DFT results

When langasite-type Sr3Ga3TaSi2O14 is calculated with DFT-r2SCAN, the ΔEf is -2.92 eV/atom.